Computed values

Formula  Symmetry  Method  Remark  Net moment [μB per atom]
KB₂F₇  C2  r2SCAN+rVV10  -  0.00
Ga₂Se₂S  Imm2  r2SCAN+rVV10  -  0.00
TlPbCl3  Cmcm  r2SCAN+rVV10  -  0.00
Li₂BeSiO₄  I4̄  DFT-r2SCAN  -  0.00
Th₂PON  I4̄m2  DFT-HSE06  -  0.00
SrCd₃Ge  I4mm  DFT-r2SCAN  -  0.00
Tb₂MnN₃  Immm  DFT-r2SCAN  4f moments left out  0.00
Y₂Be₉Al₈  R3̄m  DFT-r2SCAN  -  0.00
Sc₂Mo₂AlC₂N  P6₃/mmc  DFT-PBEsol  -  0.00
BiBr₃  P6₃/m  HSE06+D3  -  0.00
CuInGeSe₄  I4̄  DFT-r2SCAN  -  0.00
Sc₂Zr₂MoTc₇  P3m1  DFT-r2SCAN  -  0.00
elpasolite K₂NaCrF₆  -  r2SCAN+U  the magnetic order is undecided  0.30
W3NiB3  Cmcm  DFT-r2SCAN  -  0.00
Pd3Pb2Se2  R-3m  DFT-PBEsol  -  0.00
AuGa₄  Im3̄m  DFT-r2SCAN  -  0.00
Nb₄FeBe  P4/mcc  DFT-r2SCAN  -  0.00
AgBi₂S₃Cl  P2₁/m  DFT-r2SCAN  -  0.00
Li₃SbS₃  R3m  DFT-r2SCAN  -  0.00
RbMoO₃(IO₃)  Pna2₁  DFT-r2SCAN  -  0.00
PtGe₄S₄  I4̄  DFT-r2SCAN  -  0.00
TiW₂C₃  R3̄m  DFT-r2SCAN  -  0.00
SrRhTl₃  I4mm  DFT-r2SCAN  -  0.00
LaIr₂Ge₂  I4/mmm  DFT-r2SCAN  -  0.00